When Zr10Al9C16 [P63/mmc] is calculated with r2SCAN, with independent particles, the Im(ñ) of the film at 248 nm is 1.72 and the film n at 248 nm is 2.80.
When LiAlTe2 (lithium aluminum telluride) [I-42d, No. 122] is calculated with r2SCAN+rVV10 with the gap of HSE06, with independent particles, the Im(ñ) of the film at 248 nm is 1.50 and the film n at 248 nm is 3.40.
When Bi2Th2O6Se [I4/mmm, No. 139] is calculated with r2SCAN with the gap of HSE06, with independent particles, the Im(ñ) of the film at 248 nm is 1.64 and the film n at 248 nm is 2.65.
When CsRbMgCd2Te4 [Ima2, No. 46] is calculated with r2SCAN+rVV10 with the gap of HSE06, with independent particles, the Im(ñ) of the film at 248 nm is 1.69 and the film n at 248 nm is 2.81.
When Ir4Bi3Sb2S3 [R3, No. 146] is calculated with r2SCAN+rVV10, with independent particles, the Im(ñ) of the film at 248 nm is 2.64 and the film n at 248 nm is 2.49.
We ran r2SCAN with the gap of HSE06, with independent particles on orthorhombic palladium diselenide and found that its Im(ñ) of the film at 248 nm is 1.53 and its film n at 248 nm is 2.13.
We ran r2SCAN with the gap of HSE06, with independent particles on Mg3TiVN5 [P21] and found that its Im(ñ) of the film at 248 nm is 1.28 and its film n at 248 nm is 3.03.
We ran r2SCAN+rVV10 with the gap of HSE06, with independent particles on La2Bi12O14(TeO3)4TeSe2 [Fmm2, No. 42] and found that its Im(ñ) of the film at 248 nm is 1.58 and its film n at 248 nm is 2.75.
When Tl2Ti2O7 [Pnma] is calculated with r2SCAN with the gap of HSE06, with independent particles, the Im(ñ) of the film at 248 nm is 1.60 and the film n at 248 nm is 2.79.
When MgV3O6 (magnesium vanadium oxide) [P1, No. 1] is calculated with r2SCAN+U with the gap of HSE06, with independent particles, the Im(ñ) of the film at 248 nm is 0.30 and the film n at 248 nm is 2.28.
When cubic perovskite STO is calculated with r2SCAN with the gap of HSE06, with independent particles, the Im(ñ) of the film at 248 nm is 0.80 and the film n at 248 nm is 2.85.
When BaBi3O4TeI [Pmn21] is calculated with r2SCAN with the gap of HSE06, with independent particles, the Im(ñ) of the film at 248 nm is 1.55 and the film n at 248 nm is 2.41.